1. BiPO4 in P21/m: r2SCAN shifted to the HSE06 gap+SOC onset of direct absorption at 1 per μm 4.74 eV, calculated onset above band gap 0.10 eV, onset of direct absorption at 10 per μm 4.89 eV, direct absorption at 589 nm 0.00 per μm, efficiency of an ideal solar cell 0.5 μm thick by direct absorption 0.0 %
2. RbCr2F7 in P2/m: r2SCAN+U shifted to the HSE06 gap onset of direct absorption at 1 per μm 5.25 eV, calculated onset above band gap 0.11 eV, onset of direct absorption at 10 per μm 6.80 eV, direct absorption at 589 nm 0.00 per μm, efficiency of an ideal solar cell 0.5 μm thick by direct absorption 0.0 %
3. tetragonal SnCrSbO6 in P42nm: r2SCAN+U shifted to the HSE06 gap onset of direct absorption at 1 per μm 4.55 eV, calculated onset above band gap 0.98 eV, onset of direct absorption at 10 per μm 5.14 eV, direct absorption at 589 nm 0.00 per μm, efficiency of an ideal solar cell 0.5 μm thick by direct absorption 0.0 %
4. Li2UCl6 in P-31c: r2SCAN+rVV10 shifted to the HSE06 gap onset of direct absorption at 1 per μm 3.78 eV, calculated onset above band gap 0.58 eV, onset of direct absorption at 10 per μm 5.56 eV, direct absorption at 589 nm 0.00 per μm, efficiency of an ideal solar cell 0.5 μm thick by direct absorption 0.6 %
5. SrInAlF6 in P312: r2SCAN shifted to the HSE06 gap onset of direct absorption at 1 per μm 5.19 eV, calculated onset above band gap 0.14 eV, onset of direct absorption at 10 per μm 5.24 eV, direct absorption at 589 nm 0.00 per μm, efficiency of an ideal solar cell 0.5 μm thick by direct absorption 0.0 %
6. rhombohedral YScB2O6 in R-3: r2SCAN shifted to the HSE06 gap onset of direct absorption at 1 per μm 6.68 eV, calculated onset above band gap 0.06 eV, onset of direct absorption at 10 per μm 7.09 eV, direct absorption at 589 nm 0.00 per μm, efficiency of an ideal solar cell 0.5 μm thick by direct absorption 0.0 %
7. monoclinic AgSO3F in C2/m: r2SCAN+rVV10 shifted to the HSE06 gap onset of direct absorption at 1 per μm 5.51 eV, calculated onset above band gap 0.84 eV, onset of direct absorption at 10 per μm 7.21 eV, direct absorption at 589 nm 0.00 per μm, efficiency of an ideal solar cell 0.5 μm thick by direct absorption 0.0 %
8. orthorhombic RePbO4Cl in Pmn21: r2SCAN shifted to the HSE06 gap onset of direct absorption at 1 per μm 4.72 eV, calculated onset above band gap 0.17 eV, onset of direct absorption at 10 per μm 4.77 eV, direct absorption at 589 nm 0.00 per μm, efficiency of an ideal solar cell 0.5 μm thick by direct absorption 0.0 %
9. tetragonal strontium samarium aluminum oxide SrSmAlO4 in I4mm: r2SCAN shifted to the HSE06 gap (remark: 4f levels left out) onset of direct absorption at 1 per μm 5.90 eV, calculated onset above band gap 0.96 eV, onset of direct absorption at 10 per μm 6.69 eV, direct absorption at 589 nm 0.00 per μm, efficiency of an ideal solar cell 0.5 μm thick by direct absorption 0.0 %
10. tetragonal potassium zinc tin oxide K2ZnSnO4 in I-4: r2SCAN shifted to the HSE06 gap onset of direct absorption at 1 per μm 3.50 eV, calculated onset above band gap 0.04 eV, onset of direct absorption at 10 per μm 4.30 eV, direct absorption at 589 nm 0.00 per μm, efficiency of an ideal solar cell 0.5 μm thick by direct absorption 1.2 %
11. rhombohedral LaSAt in R-3m: r2SCAN shifted to the HSE06 gap+SOC onset of direct absorption at 1 per μm 3.20 eV, calculated onset above band gap 0.53 eV, onset of direct absorption at 10 per μm 3.42 eV, direct absorption at 589 nm 0.00 per μm, efficiency of an ideal solar cell 0.5 μm thick by direct absorption 2.3 %
12. monoclinic potassium manganese indium oxide K2MnIn2O6 in C2/m: r2SCAN+U shifted to the HSE06 gap onset of direct absorption at 1 per μm 3.97 eV, calculated onset above band gap 0.17 eV, onset of direct absorption at 10 per μm 4.21 eV, direct absorption at 589 nm 0.00 per μm, efficiency of an ideal solar cell 0.5 μm thick by direct absorption 0.0 %
13. orthorhombic GaCu2TbSr2O7 in Ima2: r2SCAN shifted to the HSE06 gap (remark: 4f levels left out) onset of direct absorption at 1 per μm 3.46 eV, calculated onset above band gap 0.69 eV, onset of direct absorption at 10 per μm 3.54 eV, direct absorption at 589 nm 0.00 per μm, efficiency of an ideal solar cell 0.5 μm thick by direct absorption 1.1 %
14. Cs3Er(PO4)2 in P-3m1: r2SCAN shifted to the HSE06 gap (remark: 4f levels left out) onset of direct absorption at 1 per μm 7.17 eV, calculated onset above band gap 0.51 eV, onset of direct absorption at 10 per μm 7.55 eV, direct absorption at 589 nm 0.00 per μm, efficiency of an ideal solar cell 0.5 μm thick by direct absorption 0.0 %
15. Ba2CaWN4 in Fddd: r2SCAN shifted to the HSE06 gap onset of direct absorption at 1 per μm 3.08 eV, calculated onset above band gap 0.21 eV, onset of direct absorption at 10 per μm 3.38 eV, direct absorption at 589 nm 0.00 per μm, efficiency of an ideal solar cell 0.5 μm thick by direct absorption 4.0 %
16. monoclinic U2KCs2Si4O14 in P2/m: r2SCAN+U shifted to the HSE06 gap onset of direct absorption at 1 per μm 3.14 eV, calculated onset above band gap 0.38 eV, onset of direct absorption at 10 per μm 5.80 eV, direct absorption at 589 nm 0.00 per μm, efficiency of an ideal solar cell 0.5 μm thick by direct absorption 1.4 %
17. monoclinic rubidium lead bromide RbPb3Br7 in C2/m: r2SCAN+rVV10 shifted to the HSE06 gap onset of direct absorption at 1 per μm 3.46 eV, calculated onset above band gap 0.15 eV, onset of direct absorption at 10 per μm 3.81 eV, direct absorption at 589 nm 0.00 per μm, efficiency of an ideal solar cell 0.5 μm thick by direct absorption 1.4 %
18. monoclinic rubidium sodium vanadium oxide Rb3NaV2O7 in C2/m: r2SCAN shifted to the HSE06 gap onset of direct absorption at 1 per μm 5.16 eV, calculated onset above band gap 0.09 eV, onset of direct absorption at 10 per μm 5.26 eV, direct absorption at 589 nm 0.00 per μm, efficiency of an ideal solar cell 0.5 μm thick by direct absorption 0.0 %
19. monoclinic rubidium beryllium scandium oxide RbBeScO3 in P21/m: r2SCAN shifted to the HSE06 gap onset of direct absorption at 1 per μm 6.10 eV, calculated onset above band gap 0.30 eV, onset of direct absorption at 10 per μm 6.40 eV, direct absorption at 589 nm 0.00 per μm, efficiency of an ideal solar cell 0.5 μm thick by direct absorption 0.0 %
20. trigonal francium europium molybdenum oxide FrEuMo2O8 in P-3m1: r2SCAN+U shifted to the HSE06 gap onset of direct absorption at 1 per μm 3.83 eV, calculated onset above band gap 0.03 eV, onset of direct absorption at 10 per μm 7.64 eV, direct absorption at 589 nm 0.00 per μm, efficiency of an ideal solar cell 0.5 μm thick by direct absorption 0.2 %
21. monoclinic manganese tin bromide MnSn5Br12 in C2/m: r2SCAN+U+rVV10 shifted to the HSE06 gap onset of direct absorption at 1 per μm 3.13 eV, calculated onset above band gap 0.22 eV, onset of direct absorption at 10 per μm 3.65 eV, direct absorption at 589 nm 0.00 per μm, efficiency of an ideal solar cell 0.5 μm thick by direct absorption 3.3 %
22. triclinic C24H35I2NO5 in P1: r2SCAN+rVV10 shifted to the HSE06 gap onset of direct absorption at 1 per μm 4.45 eV, calculated onset above band gap 0.01 eV, onset of direct absorption at 10 per μm 4.48 eV, direct absorption at 589 nm 0.00 per μm, efficiency of an ideal solar cell 0.5 μm thick by direct absorption 0.0 %
23. orthorhombic EuB4O7 in Pmn21: r2SCAN shifted to the HSE06 gap onset of direct absorption at 1 per μm 4.91 eV, calculated onset above band gap 0.08 eV, onset of direct absorption at 10 per μm 5.41 eV, direct absorption at 589 nm 0.00 per μm, efficiency of an ideal solar cell 0.5 μm thick by direct absorption 0.0 %
24. trigonal cesium erbium manganese chloride CsErMnCl6 in P312: r2SCAN+U+rVV10 shifted to the HSE06 gap (remark: 4f levels left out) onset of direct absorption at 1 per μm 5.81 eV, calculated onset above band gap 0.29 eV, onset of direct absorption at 10 per μm 6.82 eV, direct absorption at 589 nm 0.00 per μm, efficiency of an ideal solar cell 0.5 μm thick by direct absorption 0.0 %
25. orthorhombic strontium iron oxide Sr2Fe2O5 in Pbam: r2SCAN+U shifted to the HSE06 gap onset of direct absorption at 1 per μm 3.93 eV, calculated onset above band gap 0.13 eV, onset of direct absorption at 10 per μm 4.11 eV, direct absorption at 589 nm 0.00 per μm, efficiency of an ideal solar cell 0.5 μm thick by direct absorption 0.1 %
26. monoclinic potassium silver magnesium chloride KAgMgCl4 in P21/m: r2SCAN+rVV10 shifted to the HSE06 gap onset of direct absorption at 1 per μm 5.38 eV, calculated onset above band gap 0.62 eV, onset of direct absorption at 10 per μm 6.55 eV, direct absorption at 589 nm 0.00 per μm, efficiency of an ideal solar cell 0.5 μm thick by direct absorption 0.0 %
27. C14H8CdN4O4 in P21/c: r2SCAN+rVV10 shifted to the HSE06 gap onset of direct absorption at 1 per μm 4.55 eV, calculated onset above band gap 0.15 eV, onset of direct absorption at 10 per μm 4.64 eV, direct absorption at 589 nm 0.00 per μm, efficiency of an ideal solar cell 0.5 μm thick by direct absorption 0.0 %
28. orthorhombic strontium silver tantalum oxide SrAg2Ta2O7 in Immm: r2SCAN shifted to the HSE06 gap onset of direct absorption at 1 per μm 2.99 eV, calculated onset above band gap 0.35 eV, onset of direct absorption at 10 per μm 5.10 eV, direct absorption at 589 nm 0.00 per μm, efficiency of an ideal solar cell 0.5 μm thick by direct absorption 4.7 %
29. monoclinic ordered Na2Cd0.5Zn0.5Si2O6 in C2: r2SCAN shifted to the HSE06 gap onset of direct absorption at 1 per μm 5.53 eV, calculated onset above band gap 0.28 eV, onset of direct absorption at 10 per μm 6.50 eV, direct absorption at 589 nm 0.00 per μm, efficiency of an ideal solar cell 0.5 μm thick by direct absorption 0.0 %
30. tetragonal gadolinium palladium oxide Gd2Pd2O5 in P42/m: r2SCAN shifted to the HSE06 gap onset of direct absorption at 1 per μm 3.20 eV, calculated onset above band gap 0.25 eV, onset of direct absorption at 10 per μm 3.53 eV, direct absorption at 589 nm 0.00 per μm, efficiency of an ideal solar cell 0.5 μm thick by direct absorption 2.6 %
31. beta-MgSO4: r2SCAN shifted to the HSE06 gap onset of direct absorption at 1 per μm 9.12 eV, calculated onset above band gap 1.28 eV, onset of direct absorption at 10 per μm 9.88 eV, direct absorption at 589 nm 0.00 per μm, efficiency of an ideal solar cell 0.5 μm thick by direct absorption 0.0 %
32. orthorhombic LiK3As2O7 in C2221: r2SCAN shifted to the HSE06 gap onset of direct absorption at 1 per μm 6.39 eV, calculated onset above band gap 0.61 eV, onset of direct absorption at 10 per μm 6.77 eV, direct absorption at 589 nm 0.00 per μm, efficiency of an ideal solar cell 0.5 μm thick by direct absorption 0.0 %